Calculated properties

| compound | space group | system | functional | A_iso(¹³C) [MHz] | dipolar part of the ¹³C hyperfine interaction, (A∥ − A_iso)/2 [MHz] | Voronoi spin population of the atom [electrons] |
|---|---|---|---|---|---|---|
| 4H-SiC | P63mc | C on Si's site next to interstitial C, 4H polytype, charge +1, spin 1/2, on the quasi-cubic site of Si, about Cs symmetry, nucleus: C with 3 C at 1.40 to 1.52 Å, part of the defect and with the most spin | PBEsol on HSE06 geometries | 72.0 | 54.1 | 0.500 |